First-principles data

With PBEsol, we obtain for AuInCu$_6$S$_4$ (R-3) ((10-10) in-plane biaxial strain of -1%) (remark: doubtful: the cells may differ in a second way, such as a distortion that only some of them made, so their differences needn't come from the stated change) a strain energy of 0.155 meV atom⁻¹ and a mean in-plane normal stress in the tension-positive convention of -0.300 GPa.